Computed values

[LDA] trigonal Ga4TeS3 [No. 156], Bi_Te defect, site fraction 1/4 (remark: doubtful: it includes the strain energy of another functional's geometry): energy of substitution = 0.78 eV
[B3PW91] Ba3SrNb2O9 [P-3m1]: theoretical max. energy gap near EF = 4.882 eV, theoretical energy gap between occupied and unoccupied states = 4.882 eV
[PBEsol] monoclinic potassium gold chloride KAuCl4 [No. 14], V_Au^× defect (site 2 of 2), supercell size: 24 atoms, reference: pure elements: defect formation enthalpy ΔHf = 2.64 eV
[PET-MAD-S 1.6 (machine-learned potential)] orthorhombic Zr2TiIr2In3 intermetallic [No. 38], Ta_Zr defect, site fraction 1/6: energy of substitution = 1.37 eV
[AM05] BaCuAs [P213], (001) surface, 16.5 Å film (remark: doubtful: it includes the strain energy of another functional's geometry): γ_surf = 0.74 J m⁻²
[TASK] trigonal CsNa5Bi2 intermetallic [No. 156]: directionally averaged hole effective mass (harmonic mean) = 0.878 m_0
[SevenNet-l3i5 (machine-learned potential)] MgPt2Zn2Ga2 [R-3m], Ni substituting for Pt, 1 in 8: energy of substitution = 1.03 eV
[HSE06] LaOAt, Se_O defect in a sheet, site fraction 1/8: lattice constant a = 4.269 angstrom, out-of-plane distance between the outermost atoms = 6.546 angstrom, average distance from the impurity site to the 4 nearest atoms = 2.716 angstrom, per-atom area change ΔA/A0 = 4.745 %
[HSE06] stannite ZnCu2GeSe4 [No. 121], Ga_Zn defect, site fraction 1/4: theoretical max. energy gap near EF = 0.444 eV, theoretical energy gap between occupied and unoccupied states = 0.000 eV; vs experiment: undoped ZnCu2GeSe4 (tetragonal): band gap = 1.63 eV
[r²SCAN] yttrium palladium arsenide YPdAs, film with its surfaces parallel to the (100) planes, thickness ≈ 14 Å, indices referred to the ordered cell: WF = 2.59 eV
[HSE06] tetragonal niobium iron boride Nb2FeB2 [No. 127], Pt_Fe defect, site fraction 1/6: DOS within ~0.4 eV of EF = 0.283 states/eV per atom, spin polarisation near the Fermi level = -0.85 %, net magnetic moment of the simulation cell (spin only) = 11.61 μ_B, largest single-site spin moment (m_max) = 2.903 μ_B
[MS1] monoclinic indium gallium telluride InGaTe3(1 0 0) surface [No. 5], 19.1 Å thick (remark: doubtful: it includes the strain energy of another functional's geometry): γ_surf = 0.42 J m⁻²
[r2SCAN+D3(BJ)] tetragonal CuInSn2 intermetallic [No. 123], V_In^× defect, 32-atom supercell: DOS within ~0.4 eV of EF = 0.371 states/eV per atom
[r²SCAN] La2Rh3PtP4 [C222], neutral C interstitial, 30-atom cell, from the pure elements: defect formation enthalpy ΔHf = 2.21 eV
[r2SCAN+D3(BJ)] orthorhombic CuGeO3, P_O defect (3-fold site), site fraction 1/24 (remark: not the ground state; doubtful): net magnetic moment of the simulation cell (spin only) = 5 μ_B
[r2SCAN+D3(BJ)] NbSn3S8 [P2/m], sheet, 1 layer: formation energy per atom = -0.64 eV atom⁻¹